First-principles data

When platinum dialuminide (PtAl2) in Fm-3m (fluorite-type structure, in tension along [211], other stresses relaxed) is calculated with r²SCAN (remark: not checked against measurements; approximate; only a few wavevectors were tested), the true stress at the first instability (by a soft phonon) is 7.43 GPa and the engineering tensile strain at the first instability is 7.1 %.
When tetragonal (P42/nmc) ZrO2 with Ti on 12.5% of the cation sites (clamped to the polar phase's (111) plane at +2% biaxial strain, in its own lowest orientation, one quasi-random Zr28Ti4O64 cell) is calculated with r²SCAN (remark: the same calculation in r2SCAN+rVV10 missed its lab check; the polar phase is strongly distorted; the tetragonal cell is distorted, and is tetragonal only on average), the energy relative to the polar Pca21 film is -1.8 meV per formula unit.
We ran r2SCAN ΔSCF on HSE06 geometries on an O atom (bonded to 3 Hf at 2.00 to 2.21 Å; 3.5 Å from the defect's centre; 4.4 Å into the amorphous Hf0.5Zr0.5O2 from the interface) at interstitial H (charge -1; 3.0 Å into the amorphous Hf0.5Zr0.5O2 from the interface) in a stack of all-amorphous Hf0.5Zr0.5O2-on-SiO2 stack (remark: atoms' shifts narrowly missed their lab check; one small model of the interface) and found that its core-level O 1s binding-energy shift (relative to the same atom without the defect) is -0.12 eV.
When the reaction CH3CH2I* → CH3CHI* + H* on Ru(0001) precovered with 1.9 chd per nm² (1.59 nm² cell, chd: 1,3-cyclohexadiene) is calculated with optB88-vdW//rev-vdW-DF2 (remark: not checked against measurements; an adsorbed state may be short-lived), the reaction energy (each species adsorbed separately) is 1.59 eV.
We ran PBEsol on HSE06 geometries on a rhodium substitutional on hafnium in baddeleyite-type hafnium dioxide (charge -2, spin 1/2, about C1 symmetry, nucleus: Hf with 7 O at 1.98 to 2.25 Å, 3.25 Å from the atom with the most spin) and found that its net spin on the atom (in its Voronoi cell) is 0.002 electrons.
When the 91 O atoms in amorphous mixed oxide of indium, gallium and zinc in the atomic proportions 2:1:2 (defect-free, quenched sample 7) is calculated with r2SCAN with semicore states (remark: such values missed their lab check; a learned potential made the glass), the mean size of the quadrupole coupling C_Q of ¹⁷O (over all) is 3.23 MHz, the mean size of the quadrupole coupling C_Q of ¹⁷O (over the 31 bonded to 3 metals) is 4.49 MHz and the mean size of the quadrupole coupling C_Q of ¹⁷O (over the 60 bonded to 4 metals) is 2.58 MHz.
We ran r²SCAN on an O atom (bonded to 4 In and 1 Ga; 2.93 Å from the defect) at an O vacancy holding one H (charge -1; as H on metal; the missing O was bonded to 4 In; nearest metals In at 2.0 Å, In at 2.1 Å, In at 2.3 Å, In at 2.4 Å and In at 3.8 Å) in In-Ga-O in the amorphous phase (In:Ga at. ratio 1:1) (remark: not checked against measurements; a learned potential made the glass; it may ionize in a larger cell; metals trap two of the electrons, and in HSE06 such forms are almost never as stable as charge +1; without the cell's charged background, about 0.2 eV higher per unit of positive charge; with the core hole its sign may differ) and found that its initial-state O 1s binding-energy shift (relative to its element's mean in the defect-free film) is -0.58 eV and its initial-state O 1s binding-energy shift (relative to the same atom without the defect) is -0.26 eV.
When an adsorbed F atom on PtSi(011) with Si termination (axes b < a < c, the most weakly bound atom of an adsorbed layer of 5.1 F atoms/nm² (4 per cell), with the others left on the surface, most stable site) is calculated with rev-vdW-DF2, the vibrational frequency of F in the fixed host (lowest of three modes) is 42 cm⁻¹, the vibrational frequency of F in the fixed host (middle of three modes) is 114 cm⁻¹ and the vibrational frequency of F in the fixed host (highest of three modes) is 649 cm⁻¹.
When the band of the rock of CH3 bonded to Si (mixed with the antisymmetric Si-C stretch of CH3 bonded to Si; the 3rd highest in wavenumber of 3 such; one mode per cell) at the reacting site after the step O-H* + SiMe3(NEt2) → O-SiMe2(NEt2)* + CH4 on amorphous SiO2 with 4.1 OH per nm² (1.5 nm² cell) is calculated with GGA-PBEsol (remark: not checked against measurements; one small patch, and a learned potential made the glass; the product may have lower forms), the infrared intensity (per cell, field normal to the surface) is 0.2 km/mol.
When the gas-phase EI fragmentation pathway HfCl4(AsH3) + e⁻ → [HfCl4]⁺ + AsH3 + 2e⁻ is calculated with CCSD(T)//ωB97X-D3(BJ) (remark: not checked against measurements), the thermochemical threshold energy at 0 K is 11.78 eV.
We ran DD-r2SCAN on gold at a substitutional site neighboring an interstitial lithium atom in diamond cubic silicon (in its lowest form at each charge) and found that its relaxation volume (charge -1, Fermi level at the valence band top) is 8.6 Å³, its relaxation volume (charge -1, Fermi level at the conduction band bottom) is 11.3 Å³, its slope of the formation energy with tensile biaxial strain in the (001) plane (charge -1, Fermi level at the valence band top, minimum over orientations) is -75 meV/%, its slope of the formation energy with tensile biaxial strain in the (001) plane (charge -1, Fermi level at the valence band top, maximum over orientations) is -63 meV/%, its slope of the formation energy with tensile strain under uniaxial stress along [110] (charge -1, Fermi level at the valence band top, minimum over orientations) is -63 meV/% and its slope of the formation energy with tensile strain under uniaxial stress along [110] (charge -1, Fermi level at the valence band top, maximum over orientations) is 4 meV/%.
We ran DD-PBE0 on HSE06 geometries on Ti on Zr's site next to a vacancy of O in monoclinic ZrO2 in P21/c (charge 0, spin 1, on the O site with 3 Zr at a mean 2.09 Å, about C1 symmetry, nucleus: Zr with 6 O at 2.03 to 2.26 Å, 3.39 Å from the atom with the most spin) (remark: not checked against measurements) and found that its quadrupole coupling eQVzz/h of ⁹¹Zr is -47.1 MHz.